Calculated properties

Crystal, Symmetry, Theory, Largest ωLO among the polar modes [cm-1]
rhombohedral Mg4SeTe3, "R3m, rhombohedral", r2SCAN and r2SCAN+rVV10, 320